DFT results

When an O vacancy with 2 N in place of 2 O beside it near the interface of monoclinic HfO2(001) on amorphous SiO2 (at a depth of 0.2 Å in monoclinic HfO2 from interface 1) is calculated with HSE06 (remark: one site in one model; a metastable level; involves a charge at which two N have bonded as N2 or its anion; the defect moves or rebonds away from this site; includes a wider rearrangement of the stack; this method missed its lab check), the Et − EV (+3/+2, m-HfO2) is 2.04 eV and the Et − EV (+2/+1, m-HfO2) is 2.95 eV.